Computed values

With WC, we obtain for BaSrAg4Ge2Si2 (Amm2) (+4.5% biaxial strain in the (001) plane) an average DOS within approximately ±0.2 eV of the Fermi level of 0.367 states/eV per atom.
Calculations on CrCo5 (P4/mmm, #123) with GGA-PBEsol yield an average DOS within approximately ±0.2 eV of the Fermi level of 1.319 states/eV per atom, a DOS spin polarization near EF of -34.09 %, a Voigt–Reuss–Hill shear modulus of 122.4 GPa, an E_Hill of 311.1 GPa, an elastic tensor component C11 of 428.5 GPa and an elastic tensor component C12 of 74.03 GPa.
With HSE, we obtain for Hf3Si2 (P4/mbm, #127) (-1% biaxial strain parallel to (001)) an average DOS within approximately ±0.2 eV of the Fermi level of 0.461 states/eV per atom, a strain energy Es of 3.710 meV per atom and an average of the two in-plane principal stresses (tension taken as positive) of -3.384 GPa.
With r2SCAN+SOC, we obtain for ScTaC2 (R-3m, #166) an average DOS within approximately ±0.2 eV of the Fermi level of 0.127 states/eV per atom.
Calculations on PdAlF6 (C2/m, #12) with HSE yield an average DOS within approximately ±0.2 eV of the Fermi level of 0.614 states/eV per atom.
With HSE, we obtain for BaCd2AgSi (I4mm, #107) an average DOS within approximately ±0.2 eV of the Fermi level of 0.322 states/eV per atom.
Calculations on TaWSi2C4 (P3m1, #156) with r²SCAN yield an average DOS within approximately ±0.2 eV of the Fermi level of 0.359 states/eV per atom.
Calculations on NbCoNiAl (F-43m, #216) (at 4.5 gigapascals) with HSE yield an average DOS within approximately ±0.2 eV of the Fermi level of 0.396 states/eV per atom, a DOS spin polarization near EF of -3.35 % and a maximum site-projected spin moment of 1.785 Bohr magnetons.
Calculations on PdNi2Al (P4/mmm, #123) (uniaxially strained by -0.5% along [001]) with HISS (remark: doubtful: the cell isn't fully relaxed) yield an average DOS within approximately ±0.2 eV of the Fermi level of 0.273 states/eV per atom, a DOS spin polarization near EF of -6.37 %, a maximum site-projected spin moment of 0.995 Bohr magnetons, a strain energy Es of 95.88 meV per atom and a stress along the uniaxial loading direction (positive for tension) of 2.255 GPa.
With rSCAN, we obtain for Hf4AlC2As (P-6m2, #187) (lattice parameters set to Hf4SnC2As values) an average DOS within approximately ±0.2 eV of the Fermi level of 0.392 states/eV per atom.
Calculations on ZrIrPtZn (I-4m2) with HSE yield an average DOS within approximately ±0.2 eV of the Fermi level of 0.249 states/eV per atom and a Fermi velocity averaged over the Fermi surface of 9.014 10⁵ m/s.
Calculations on HfRu2P2 (I4/mmm, #139) with TM yield an average DOS within approximately ±0.2 eV of the Fermi level of 0.343 states/eV per atom.
Calculations on La2PtCu (Amm2, #38) with r²SCAN yield an average DOS within approximately ±0.2 eV of the Fermi level of 0.889 states/eV per atom and a Fermi velocity averaged over the Fermi surface of 3.860 10⁵ m/s.
With HSE, we obtain for ScTe (P63/mmc, #194) (+0.8% biaxial strain parallel to (0001)) an average DOS within approximately ±0.2 eV of the Fermi level of 0.426 states/eV per atom, a strain energy Es of 0.789 meV per atom and an average of the two in-plane principal stresses (tension taken as positive) of 0.643 GPa.
Calculations on Co2HfGa (P4/mmm) (+3% biaxial strain in the (001) plane, other dimensions held) with BLYP yield an average DOS within approximately ±0.2 eV of the Fermi level of 0.908 states/eV per atom and a Fermi velocity averaged over the Fermi surface of 2.447 10⁵ m/s.
Calculations on Hf3In2Al (P4/mmm, #123) with r2SCAN+SOC yield an average DOS within approximately ±0.2 eV of the Fermi level of 0.581 states/eV per atom.